triclinic La$_{4}$Ni$_{3}$PtO$_{10}$ [P$\bar{1}$], -2% (001) biaxial strain by HSE06 -> net magnetic moment 0.22 μB per atom
tetragonal Al$_{5}$PtPd$_{2}$ [I4/mmm] by HSE06 (remark: without LO-TO splitting) -> highest zone-center phonon frequency 358 cm⁻¹
monoclinic SbGa$_{3}$Se$_{4}$Te$_{2}$ [Cm] by r²SCAN -> shortest distance from Ga to its first shell of neighbours 2.377 Å, longest distance from Ga to its first shell of neighbours 2.671 Å
KNbO3 [Amm2], at 10 GPa by RS-DDH -> calculated band gap 3.37 eV
trigonal Ti$_{3}$TaAl$_{2}$C$_{2}$ [P3m1] by PET-OMAD-S (machine-learned potential) -> volume 13.7 Å³ per atom
hexagonal In$_{2}$Te [P6$_{3}$/mmc] by WC -> density of states within about 0.2 eV of the Fermi level 0.276 states/eV per atom
Cd2SnGeP2As2 [C2] by TASK -> calculated smallest direct gap 1.024 eV
cubic LaMg$_{5}$ [F$\bar{4}$3m] by r²SCAN -> density 2.761 g/cm³, mean distance to the nearest neighbour 3.195 Å, lattice constant a 8.557 Å, mean distance from the Mg site to its first shell of neighbours 3.250 Å